DFT results

Al6Fe5Rh (Cmmm)
functional: DFT-r2SCAN
maximum integrated spin magnetization within an atomic sphere: 2.29 μB